{"formula": "hydrogen interstitial at the Σ75 asymmetric grain boundary (3 -4 0)/(2 -11 10) in face-centered cubic copper, misorientation angle 52.2°", "case": "MLIP stability rank 3/151 (rank 1 most stable), solute coverage 1.04 atoms/nm²", "xc": "DFT (r2SCAN)", "remark": "not checked against measurements; may depend on the cell's size", "segregation energy vs. lowest-energy bulk site in Cu (E_seg < 0: bound) [eV]": -0.26}